DFT results

- Na₂CO₃ (sodium carbonate) (C2/m), electron transport: HSE06 + spin-orbit coupling Seebeck coefficient at 900 K (doping 1e+18 per cm³) -574 μV/K, Seebeck coefficient at 900 K (doping 1e+19 per cm³) -376 μV/K, Seebeck coefficient at 900 K (doping 1e+20 per cm³) -188 μV/K
- niocalite (Ca₇NbSi₄O₁₇F): r²SCAN (remark: without LO-TO splitting) highest zone-center phonon 1063 cm⁻¹
- ordered Ge₀.₃₁₂₅Si₀.₆₈₇₅ (P1): r²SCAN (remark: signs depend on the cell's orientation) piezoelectric strain coefficient (d11) 0.0 pC/N, piezoelectric strain coefficient (d12) 0.0 pC/N, piezoelectric strain coefficient (d13) 0.0 pC/N, piezoelectric strain coefficient (d14) 0.0 pC/N, piezoelectric strain coefficient (d15) 0.0 pC/N, piezoelectric strain coefficient (d16) 0.0 pC/N
- Gd3NiAlS7 (P63): r²SCAN and HSE06 (remark: signs depend on the cell's orientation) piezoelectric stress coefficient (e14) -0.01 C/m², piezoelectric stress coefficient (e15) 0.11 C/m², piezoelectric stress coefficient (e31) 0.00 C/m², piezoelectric stress coefficient (e33) -0.91 C/m²
- BaSrF4 (I41/amd), at 300 K: r²SCAN lattice thermal conductivity 4.7 W/(m K), isotopically pure lattice thermal conductivity 4.7 W/(m K), lattice thermal conductivity in 100 nm grains 3.2 W/(m K), lattice thermal diffusivity 2.2 mm²/s, isochoric heat capacity 2.12 MJ/(m³ K), heat capacity weighted anharmonic linewidth percent of frequency 2.9
- SrCu₂O₄ (I4₁/a): r²SCAN rms displacement at 298 K (Sr, c) 0.075 Å, rms displacement at 298 K (Sr, perpendicular to c) 0.081 Å, rms displacement at 298 K (Cu, c) 0.058 Å, rms displacement at 298 K (Cu, perpendicular to c) 0.073 Å, rms displacement at 298 K (O, c) 0.071 Å, rms displacement at 298 K (O, perpendicular to c) 0.090 Å
- Pb(SCN)₂ (lead(II) thiocyanate) (C2/c): r²SCAN+rVV10 vibrational free energy (50 K) 81 meV/atom, vibrational free energy (100 K) 77 meV/atom, vibrational free energy (200 K) 60 meV/atom, vibrational free energy (298 K) 34 meV/atom, vibrational free energy (600 K) -79 meV/atom, vibrational free energy (1000 K) -281 meV/atom
- SrIrO₄ (C2/c): PBEsol+U highest polar longitudinal frequency 731 cm-1